Simulation summary

r2SCAN+rVV10 predicts that SbAsS3 (P21/c) has a formation energy per atom of -0.23 eV/atom.

DFT (r2SCAN) predicts that Pt₄ThK (R-3m) has an average volume per atom of 20.0 Å^3/atom.